1. ScCrFeSi$_2$ in Cmme: DFT (r2SCAN) net magnetic moment 0.0 μB/atom
2. NaGaTe2 in I4/mcm: DFT (r2SCAN) net magnetic moment 0.0 μB/atom
3. ZrIr2 in Fd-3m: DFT (r2SCAN) net magnetic moment 0.0 μB/atom
4. Mg2NiRu3Sn2 in F-43m: DFT (r2SCAN) net magnetic moment 0.0 μB/atom
5. RbCd2Zn2Sb3 in R-3m: r²SCAN+rVV10 net magnetic moment 0.0 μB/atom
6. KAl2S2I3 in P-1: DFT-PBE net magnetic moment 0.0 μB/atom
7. CoSeCl in P-3m1: r²SCAN+rVV10 net magnetic moment 0.0 μB/atom
8. V$_2$SiO$_4$ in P-3m1: DFT (r2SCAN) net magnetic moment 0.0 μB/atom
9. Ta$_2$CAs in P6$_3$/mmc: DFT (r2SCAN) net magnetic moment 0.0 μB/atom
10. Sr$_2$MgMoO$_6$ in I4/m: DFT (r2SCAN) net magnetic moment 0.0 μB/atom
11. Si$_2$Te$_3$I$_2$ in P-1: r²SCAN+D4 net magnetic moment 0.0 μB/atom
12. Mg2MnH7 in P-42_1m: DFT (r2SCAN) net magnetic moment 0.0 μB/atom